Computed values

In5Sr3 (space group Cmcm), free carriers (electrons)
functional: r2SCAN+SOC
remark: The undoped crystal's own electrons and holes change the coefficient by 10 μV/K or more up to 10²¹ per cm³ at 300 K, up to 10²¹ at 600 K and up to 10²¹ at 900 K, and the second set's often at heavier doping and lower temperature too. Those values, of which some even have their sign reversed, hang on the overlap, and on giving electrons and holes the same relaxation time. r2SCAN can close a real gap. HSE06 gives these bands no gap
Seebeck coefficient (1e+18 cm⁻³ doping, 600 K): 13 μV/K
Seebeck coefficient (1e+19 cm⁻³ doping, 600 K): 13 μV/K
Seebeck coefficient (1e+20 cm⁻³ doping, 600 K): 14 μV/K
Seebeck coefficient (1e+21 cm⁻³ doping, 600 K): 22 μV/K

trisilver phosphate (space group Pmn21), free carriers (electrons)
functional: r2SCAN+SOC
remark: The undoped crystal's own electrons and holes change the coefficient by 10 μV/K or more up to 10¹⁸ per cm³ at 600 K and up to 10¹⁹ at 900 K, and the second set's often at heavier doping and lower temperature too. Those values hang on the gap, and on giving electrons and holes the same relaxation time. r2SCAN usually makes a gap too narrow. HSE06 gives these bands a gap of 1.85 eV
Seebeck coefficient (1e+18 cm⁻³ doping, 600 K): -456 μV/K
Seebeck coefficient (1e+19 cm⁻³ doping, 600 K): -277 μV/K
Seebeck coefficient (1e+20 cm⁻³ doping, 600 K): -110 μV/K

TaScSr2S6 (space group P21/c), positive charge carriers (holes)
functional: r2SCAN+SOC
remark: The undoped crystal's own electrons and holes change the coefficient by 10 μV/K or more up to 10¹⁸ per cm³ at 900 K, and the second set's often at heavier doping and lower temperature too. Those values hang on the gap, and on giving electrons and holes the same relaxation time. r2SCAN usually makes a gap too narrow. HSE06 gives these bands a gap of 1.62 eV
Seebeck coefficient (1e+18 cm⁻³ doping, 600 K): 600 μV/K
Seebeck coefficient (1e+19 cm⁻³ doping, 600 K): 404 μV/K
Seebeck coefficient (1e+20 cm⁻³ doping, 600 K): 224 μV/K
Seebeck coefficient (1e+21 cm⁻³ doping, 600 K): 106 μV/K

Al2Ca3Si2 (space group Immm), positive charge carriers (holes)
functional: r2SCAN+SOC
remark: The undoped crystal's own electrons and holes change the coefficient by 10 μV/K or more up to 10²¹ per cm³ at 300 K, up to 10²¹ at 600 K and up to 10²¹ at 900 K, and the second set's often at heavier doping and lower temperature too. Those values, of which some even have their sign reversed, hang on the overlap, and on giving electrons and holes the same relaxation time. r2SCAN can close a real gap. HSE06 gives these bands no gap
Seebeck coefficient (1e+18 cm⁻³ doping, 600 K): -2 μV/K
Seebeck coefficient (1e+19 cm⁻³ doping, 600 K): -2 μV/K
Seebeck coefficient (1e+20 cm⁻³ doping, 600 K): -2 μV/K
Seebeck coefficient (1e+21 cm⁻³ doping, 600 K): -6 μV/K

ZnY2S4 thiospinel, free carriers (electrons)
functional: HSE06+SOC
Seebeck coefficient (1e+18 cm⁻³ doping, 600 K): -418 μV/K
Seebeck coefficient (1e+19 cm⁻³ doping, 600 K): -227 μV/K
Seebeck coefficient (1e+20 cm⁻³ doping, 600 K): -80 μV/K

CuSrSb (space group P63/mmc), positive charge carriers (holes)
functional: HSE06+SOC
Seebeck coefficient (1e+18 cm⁻³ doping, 600 K): 113 μV/K
Seebeck coefficient (1e+19 cm⁻³ doping, 600 K): 149 μV/K
Seebeck coefficient (1e+20 cm⁻³ doping, 600 K): 75 μV/K

mercuric molybdate (space group C2/c), free carriers (electrons)
functional: r2SCAN+SOC
Seebeck coefficient (1e+18 cm⁻³ doping, 600 K): -719 μV/K
Seebeck coefficient (1e+19 cm⁻³ doping, 600 K): -521 μV/K
Seebeck coefficient (1e+20 cm⁻³ doping, 600 K): -327 μV/K
Seebeck coefficient (1e+21 cm⁻³ doping, 600 K): -155 μV/K

TaBaSbO6 (space group P-31c), free carriers (electrons)
functional: HSE06+SOC
Seebeck coefficient (1e+18 cm⁻³ doping, 600 K): -623 μV/K
Seebeck coefficient (1e+19 cm⁻³ doping, 600 K): -425 μV/K
Seebeck coefficient (1e+20 cm⁻³ doping, 600 K): -228 μV/K
Seebeck coefficient (1e+21 cm⁻³ doping, 600 K): -54 μV/K

YSc3B4O12 (space group P-1), positive charge carriers (holes)
functional: r2SCAN+SOC
Seebeck coefficient (1e+18 cm⁻³ doping, 600 K): 807 μV/K
Seebeck coefficient (1e+19 cm⁻³ doping, 600 K): 609 μV/K
Seebeck coefficient (1e+20 cm⁻³ doping, 600 K): 411 μV/K
Seebeck coefficient (1e+21 cm⁻³ doping, 600 K): 217 μV/K

Sn3S4 (space group R-3m), positive charge carriers (holes)
functional: HSE06+SOC
Seebeck coefficient (1e+18 cm⁻³ doping, 600 K): 8 μV/K
Seebeck coefficient (1e+19 cm⁻³ doping, 600 K): 8 μV/K
Seebeck coefficient (1e+20 cm⁻³ doping, 600 K): 9 μV/K
Seebeck coefficient (1e+21 cm⁻³ doping, 600 K): 11 μV/K

tellurium(VI) oxide (space group R-3c), free carriers (electrons)
functional: r2SCAN+SOC
Seebeck coefficient (1e+18 cm⁻³ doping, 600 K): -507 μV/K
Seebeck coefficient (1e+19 cm⁻³ doping, 600 K): -311 μV/K
Seebeck coefficient (1e+20 cm⁻³ doping, 600 K): -136 μV/K

Ca6Si2O (space group Fm-3m), holes
functional: HSE06+SOC
Seebeck coefficient (1e+18 cm⁻³ doping, 600 K): 640 μV/K
Seebeck coefficient (1e+19 cm⁻³ doping, 600 K): 545 μV/K
Seebeck coefficient (1e+20 cm⁻³ doping, 600 K): 349 μV/K
Seebeck coefficient (1e+21 cm⁻³ doping, 600 K): 164 μV/K

copper cadmium germanium selenide (space group Pc), free carriers (electrons)
functional: HSE06+SOC
Seebeck coefficient (1e+18 cm⁻³ doping, 600 K): -304 μV/K
Seebeck coefficient (1e+19 cm⁻³ doping, 600 K): -135 μV/K
Seebeck coefficient (1e+20 cm⁻³ doping, 600 K): -69 μV/K

PtGeSeS2 (space group C2/m), free carriers (electrons)
functional: HSE06+SOC
Seebeck coefficient (1e+18 cm⁻³ doping, 600 K): -470 μV/K
Seebeck coefficient (1e+19 cm⁻³ doping, 600 K): -276 μV/K
Seebeck coefficient (1e+20 cm⁻³ doping, 600 K): -115 μV/K
Seebeck coefficient (1e+21 cm⁻³ doping, 600 K): -72 μV/K

TaSbO5 (space group C2/c), free carriers (electrons)
functional: HSE06+SOC
Seebeck coefficient (1e+18 cm⁻³ doping, 600 K): -604 μV/K
Seebeck coefficient (1e+19 cm⁻³ doping, 600 K): -406 μV/K
Seebeck coefficient (1e+20 cm⁻³ doping, 600 K): -217 μV/K
Seebeck coefficient (1e+21 cm⁻³ doping, 600 K): -83 μV/K

Cd4NaP3 (space group R-3m), positive charge carriers (holes)
functional: HSE06+SOC
Seebeck coefficient (1e+18 cm⁻³ doping, 600 K): 574 μV/K
Seebeck coefficient (1e+19 cm⁻³ doping, 600 K): 380 μV/K
Seebeck coefficient (1e+20 cm⁻³ doping, 600 K): 194 μV/K
Seebeck coefficient (1e+21 cm⁻³ doping, 600 K): 70 μV/K